Calculated properties

When the Lu-Y-Ag-Au compound Lu3Y2AgAu4 (space group R-3m, no. 166) is calculated with DFT-r2SCAN, the shear modulus is 35 GPa and the Young's modulus is 94 GPa.